Computed values

At the DFT (PBEsol) level, W$_3$Ti$_2$ (#12) shows a lattice constant a of 13.02 Å, a lattice constant b of 4.425 Å, a lattice constant c of 2.743 Å, a density of 13.76 g/cm³, a mean distance to the nearest neighbour of 2.687 Å and a β of the conventional cell of 98.76 °.